crystal & system & functional & remark & core-level Si 2p3/2 binding energy (from the vacuum level of the adsorbate-free surface, calibrated to one measured line) [eV] & core-level Si 2p3/2 binding-energy shift (relative to the substrate's own line) [eV] & initial-state part of the Si 2p3/2 shift (relative to the substrate's own line) [eV] & final-state (screening) part of the Si 2p3/2 shift (relative to the substrate's own line) [eV] \\
\hline
H-capped Si(110) with H bonded 1:1 to the top-layer Si atoms & surface Si atom (bonded to 3 Si, and to Mo of the adsorbate; level with the adsorbate-free surface's top heavy atom) beside the adsorbed product of the step Si-H* + MoO2Cl2 → Si-MoO2Cl* + HCl, surface coverage 0.80 nm⁻² & r2SCAN ΔSCF on r2SCAN+rVV10 geometries & its lab check passed, but had no case like this; the product may have lower forms & 103.96 & 0.08 & -0.02 & 0.10 \\